DFT results

compound, symmetry, system, observed, theory, remark, result
Nb₂Ru₃Al, P4/mmm, "(110) slab, 8.7 Å thick", -, r²SCAN+SOC, -, work function Φ 4.48 eV
NiZnAs, F-43m, "cobalt at the nickel position, 1 out of 8", -, TM, doubtful: the cell isn't fully relaxed, substitution energy 0.50 eV
Al₅NP₃As, Imm2, -, -, rMS-RPBEl, -, mean atomic volume 18.7 Å³/atom
Sc₅PS₄, Immm, "(001) slab, 9.1 Å thick", -, HSE06, -, calculated VBM–CBM gap 0.00 eV
Ti2S3, P-31c, "neutral S interstitial, 40-atom cell", -, PBEsol, -, maximum displacement of a host atom from its unrelaxed position 0.433 Å
In₂Te₃ (indium sesquitelluride), I4₁md, -, In2Te3 (F-43m): band gap 1.2 eV, HSE06, -, calculated maximum gap around the Fermi energy 2.045 eV; calculated gap between the highest occupied and lowest unoccupied levels 2.045 eV
GaSe (gallium monoselenide), -, "neutral antisite selenium on the gallium sublattice in a sheet, supercell of 36 atoms", -, PBEsol, doubtful, work function Φ 5.02 eV
ZrWAg, P4/nmm, -, -, HSE06, -, density of states within about 0.4 eV of the Fermi energy 0.492 states/eV per atom
ordered Cs₀.₈K₀.₂H, -, "slab cut parallel to the (11-20) plane, thickness: approx. 9 Å, indexing: ordered cell", -, PBEsol, -, unit-cell parameter a 7.486 Å; b 17.98 Å; thickness excluding van der Waals radii 6.671 Å
ScAgP₂Se₆, -, "tellurium at the selenium position in a sheet, 1 out of 18", -, TM, -, ionization potential 5.64 eV
O3-sodium cobalt oxide, R-3m, "(11-20) slab, 8.7 Å thick", -, PBEsol, -, total magnetic moment per atom 0.33 μB per atom
Ti₄IrAu, P4/mmm, "(110) slab, 6.4 Å thick", -, r²SCAN+SOC, -, density of states within about 0.2 eV of the Fermi energy 1.196 states/eV per atom
Ti₅Pt₃, P-4m2, "neutral vacant titanium site (6-fold site), supercell of 32 atoms", -, r2SCAN, -, density of states within about 0.4 eV of the Fermi energy 0.809 states/eV per atom
V8Cr, I4/mmm, "(100) surface, 13.3 Å film", -, PBEsol, -, density of states within about 0.2 eV of the Fermi energy 1.260 states/eV per atom
VWGeSi₃, Amm2, "molybdenum at the tungsten position, 1 out of 6", -, r²SCAN-L, -, density of states within about 0.4 eV of the Fermi energy 0.333 states/eV per atom
NaIBr3, P-1, "(100) surface, 11.1 Å film", -, TM, -, electron affinity (EA) 4.71 eV
NiZn₁₃, C2/m, -, -, r2SCAN, -, density of states within about 0.4 eV of the Fermi energy 0.216 states/eV per atom
ordered Al₂Se₂.₅S₀.₅, Cm, -, -, PBEsol, doubtful: it relaxed to a cell whose proportions differ from the given one's by over 8%, ΔE_f -0.84 eV/atom
Tl2CuAsO4, P21, "neutral Tl vacancy (4-fold site), 32-atom cell, from the pure elements", -, LDA, doubtful: it includes the strain energy of another functional's geometry, ΔE_f 2.11 eV
HgZnSSe, Pm, "neutral Se-on-S antisite (next to 1 Hg and 3 Zn), 32-atom cell", -, PBEsol, -, calculated gap between the highest occupied and lowest unoccupied levels 0.051 eV
ordered In₀.₂₅Ga₀.₇₅P₀.₇₅As₀.₂₅, R3m, "(11-20) slab, 4.0 Å thick", -, r²SCAN+D4, -, surface formation energy 0.67 J m⁻²
ordered Cr₃Sn₀.₇₅Si₀.₂₅, Fm-3, -, -, MACE-MPA-0 (machine-learned potential), -, "shear modulus (VRH average) 65.37 GPa; isotropic Young's modulus in the Voigt–Reuss–Hill (VRH) scheme 173.8 GPa; largest normal-mode wavenumber at the simulation cell's Brillouin-zone center 361.7 1/cm; energy of mixing ΔE_mix (reference states: Cr₃Si and Cr₃Sn, both in space group Pm-3n) -11.05 meV/atom; Hill-averaged Poisson ratio 0.330; polycrystalline longitudinal sound velocity 5.685 km/s"
Ag₂PbMnCl₆, R-3, -, -, PBEsol, -, θ_D from the mean sound velocity 156.3 K
Pd₂Cu₇, P-31m, -, -, MEAM (force field), -, c44 49.19 GPa; Hill-averaged Poisson ratio 0.362; polycrystalline longitudinal sound velocity 4.686 km/s; polycrystalline transverse sound velocity 2.180 km/s; θ_D from the mean sound velocity 317.4 K
TaSiC₂, R3m, "neutral antisite tantalum on the silicon sublattice, supercell of 28 atoms", -, LAK, -, density of states within about 0.4 eV of the Fermi energy 0.292 states/eV per atom
ordered In₀.₆Ga₀.₄As₀.₈Sb₀.₂, Cm, "neutral fluorine interstitial, supercell of 30 atoms", -, r2SCAN, -, maximum displacement of a host atom from its unrelaxed position 0.080 Å
AuAg₂Sn, P4/mmm, "neutral antisite silver on the gold sublattice, supercell of 32 atoms", -, HSE12s, -, density of states within about 0.4 eV of the Fermi energy 0.254 states/eV per atom
Y₄Pd₃Cu, Pmm2, "neutral antisite palladium on the copper sublattice, supercell of 32 atoms", -, r2SCAN, -, density of states within about 0.4 eV of the Fermi energy 0.637 states/eV per atom
ordered Ba₁.₅Ca₀.₅LaN₂, Pm, -, -, vdW-DF2, -, "density of states within about 0.4 eV of the Fermi energy 0.329 states/eV per atom; energy of mixing ΔE_mix (reference states: Ca₂LaN₂ and Ba₂LaN₂, both in space group R-3m) 6.886 meV/atom"
Ti3Ta3GeSi2, P-62m, -, -, PBEsol, -, θ_D from the mean sound velocity 412.8 K
MgLaSi₂, I4₁/amd, -, -, PBEsol, -, density of states within about 0.4 eV of the Fermi energy 0.279 states/eV per atom
AcPtI, -, 2D slab, -, LDA, -, electron affinity (EA) 4.09 eV